First-principles data

At the r²SCAN+rVV10 level, the band of the torsion of OH bonded to Si (one mode per cell) at the reacting site after the step O-SiMe3* + ZrCp(NMe2)3 → O-Zr(C5H5)(NMe2)2* + SiMe3(NMe2) (earlier: SiMe3(NMe2) binds at O-H and loses NMe2 as HNMe2) on α-cristobalite SiO2(101) with 4.9 single silanols per nm² (1.6 nm² cell) (remark: not checked against measurements; the product may have lower forms) shows an IR intensity per cell from the dynamic dipole normal to the surface of 0.1 km/mol.

According to GGA-PBEsol, the band of the antisymmetric deformation of GeH3 bonded to Ge (2 modes per cell) at the reacting site after the step Ge2H6(g) → Ge2H5* + H* (at two bonded surface atoms (bare Si and bare Si)) on otherwise H-terminated Si(110) (cell covering 1.3 square nanometres) (remark: not checked against measurements; the product may have lower forms; rough, from few k-points) has an in-plane IR intensity per cell (x + y) of 46 km/mol.

According to r²SCAN+rVV10, the band of the symmetric N-H stretch of weakly hydrogen-bonded NH2 bonded to Hf and Si (mixed with the symmetric N-H stretch of weakly hydrogen-bonded NH2 bonded to Si; one mode per cell) at the reacting site after the step N-H* + HfCl4 → N-HfCl3* + HCl on amorphous Si<sub>3</sub>N<sub>4</sub> with surface NH<sub>2</sub> (4.3 nm⁻²) and NH (4.3 nm⁻²) (cell covering 1.2 square nanometres) (remark: not checked against measurements; one small patch, and a learned potential made the glass; the product may have lower forms) has an IR intensity per cell from the dynamic dipole normal to the surface of 0.0 km/mol.

According to GGA-PBEsol, the band of the bend of OH bonded to In and Zn (the higher in wavenumber of 2 such; one mode per cell) at the reacting site after the step O-H* + O-AlMe2* → (O)2AlMe* + CH4 (earlier: AlMe3 monomer binds at O-H and loses Me as CH4) on InGaZnO<sub>4</sub> (amorphous, surface OH: 6.9 nm⁻²) (cell covering 1.2 square nanometres) (remark: not checked against measurements; one small patch, and a learned potential made the glass; another conformer than in r2SCAN+rVV10; the product may have lower forms; rough, from few k-points) has an in-plane IR intensity per cell (x + y) of 65 km/mol.